Formula & System & Theory & Result \\
\hline
gaseous InCl(NMe2)⁻ & singlet, anion of: chloro(dimethylamido)indium & ωB97X-D3(BJ) & In–Cl separation 2.569 angstrom; In–N separation 2.139 angstrom; angle subtended at In by Cl and N 95 deg \\
gaseous InCl2(NC4H8) & name: dichloro(pyrrolidino)indium & ωB97X-D3(BJ) & In(center)–Cl(ligand) distance 2.302 angstrom; In–N separation 1.978 angstrom; chlorine–indium–chlorine angle 118 deg; angle subtended at In by Cl and N 121 deg \\
gaseous InCl(NH2)⁺ & singlet, cation of: amidochloroindium & ωB97X-D3(BJ) & In–Cl separation 2.198 angstrom; In–N separation 1.939 angstrom; angle subtended at In by Cl and N 173 deg \\
the gas-phase ligand exchange InCl3 + AlH3 → InHCl2 + AlH2Cl & - & ωB97X-D3(BJ) & d(In-Cl) for the reacting bond of reactant 1 2.28 angstrom; BO_Mayer(In–Cl) of the reacting bond in reactant 1 1.06; In Hirshfeld charge (first reactant) 0.67 e; reacting Al-H bond distance in reactant 2 1.59 angstrom; Mayer bond order (MBO) of the reactive Al–H bond in the second reactant 0.95; Al Hirshfeld charge (reactant 2) 0.49 e \\